{"formula": "ordered Cs0.5Rb0.5AuF4", "sg": "No. 44", "xc": "optB88-vdW", "remark": "doubtful: it includes the strain energy of another functional's geometry", "energy of mixing from CsAuF4 and RbAuF4 in the Immm structure [meV/atom]": 3.319}